1. hydroxylated monoclinic ZrO2(-111), with 4.5 bridging OH per nm², MoO2Cl2 adsorbed on a full inhibitor layer of ethanol (bound by EtOH + OH* → C2H5O* + H2O; 4.5 per nm²), 1.33 nm² cell: r2SCAN+rVV10 shortest distance from the molecule's Cl to the surface's Zr 2.68 Å, shortest distance from the molecule's O to the surface's Zr 2.25 Å, shortest distance from the molecule's Mo to the surface's O 2.01 Å, height of the precursor's Mo above the undisturbed layer's top heavy atom -1.4 Å, net Bader charge of the adsorbed molecule -0.29 e